DFT results

According to GGA-PBEsol, hexagonal Au2MgSc (space group P6_3/mmc) has a volume per atom of 18.9 Å³ per atom.
According to AM05, Ag substituting for Ti (site 1 of 2) in hexagonal BaTiO3 (space group P63/mmc) (1 in 6) has a total spin moment per cell of 1 μB and a highest spin moment of any atom of 0.311 μB.